Simulation summary

1. Ti2Mn8AlGa (P-4m2, #115): r²SCAN average volume per atom 12.1 Å3/atom
2. MoPd2Au2 (P-3m1, #164): PET-OMat-S (machine-learned potential) average volume per atom 16.4 Å3/atom
3. AgSbSe3 (C2/m, #12): PET-OMat-S (machine-learned potential) average volume per atom 28.2 Å3/atom
4. YIr3 (C2/m, #12): r²SCAN average volume per atom 17.5 Å3/atom
5. BaSr5Ti4O14 (Cmmm, #65): GGA-PBEsol average volume per atom 13.0 Å3/atom
6. LuAuIn (P-62m, #189): GGA-PBEsol average volume per atom 21.2 Å3/atom
7. K2Na3LiNi2O4 (C222, #21): r²SCAN average volume per atom 15.2 Å3/atom
8. Sr3SeTe2 (Immm, #71): r²SCAN average volume per atom 35.5 Å3/atom